DFT results

formula & symmetry & case & method & remark & result & lab value \\
\hline
InGa6As5P2 & Imm2 & - & DFT-HSE06 & - & calculated smallest direct gap 1.392 eV & - \\
NaScTi2O6 & R3 & on the lattice of NaScPb2O6 & TASK & doubtful & hole mass (harmonic mean over directions) 6.792 m_e & - \\
Sn$_{3}$Si$_{5}$C$_{6}$Ge$_{2}$ & P3m1 & (0001) biaxial strain, ε = +1.6% & DFT-HSE06 & - & calculated band gap 0.00 eV & - \\
Ir$_{2}$RhAl$_{4}$ & R$\bar{3}$m & - & PET-OMat-S (machine-learned potential) & - & bulk modulus 170 GPa & - \\
W2ZnC & R-3m & - & HSEsol+SOC & - & density of states within about 0.2 eV of the Fermi level 0.328 states/eV per atom; mean Fermi velocity 4.250 10⁵ m/s & - \\
MnFeHfSi$_{2}$ & I$\bar{4}$m2 & - & DFT-PBEsol & - & density of states within about 0.2 eV of the Fermi level 0.606 states/eV per atom; spin polarisation near the Fermi level -34.40 %; largest spin moment on one atom 1.954 μB; magnetocrystalline anisotropy (positive for an easy axis) 0.038 meV/atom; magnetocrystalline anisotropy per volume (positive for an easy axis) 0.448 MJ/m³; orbital moment of the most magnetic element 0.027 μB & - \\
TaMnAu6 & C2/m & - & PET-OMat-S (machine-learned potential) & - & lowest optical phonon at the zone centre (negative if imaginary) 49.68 cm⁻¹ & - \\
BaIr$_{2}$Ga$_{5}$ & Immm & - & DFT (LDA) & - & density of states within about 0.2 eV of the Fermi level 0.423 states/eV per atom & - \\
Sc$_{3}$TiO & Pm$\bar{3}$m & at the lattice parameters of Sc$_{3}$SnO & MGGAC & - & net magnetic moment 0.68 μB per atom & - \\
TaMo3Ni2Co2 & Fmm2 & - & HSE12s & - & calculated band gap 0.00 eV & - \\
Ca$_{3}$CrO$_{6}$ & R3 & - & MACE-MPA-0 (machine-learned potential) & - & bulk modulus 78 GPa & - \\
Zr$_{2}$MnIr$_{2}$NiAl$_{2}$ & P$\bar{4}$m2 & - & PBEsol+SOC & - & density of states within about 0.2 eV of the Fermi level 0.519 states/eV per atom & - \\
Ru$_{2}$MoCrN$_{4}$ & P$\bar{6}$m2 & - & DFT-HSE06 & - & density of states within about 0.2 eV of the Fermi level 0.627 states/eV per atom & - \\
γ-GaSe & R3m & +1% uniaxial strain along [11-20] & rev-vdW-DF2 & - & hole mass (harmonic mean over directions) 0.172 m_e; energy relative to the unstrained cell 0.565 meV/atom; uniaxial stress, positive in tension 0.789 GPa & GaSe (phase not stated): hole mass 0.5 m_e (density-of-states, approximate value, p-type, Hall constant) \\
Pt$_{4}$Cu$_{2}$InGa & I4/mmm & - & rev-vdW-DF2 & - & calculated band gap 0.00 eV & - \\
C14H8AuAs6O2 & P-1 & at 3 GPa & DFT (LDA) & - & density of states within about 0.4 eV of the Fermi level 0.121 states/eV per atom & - \\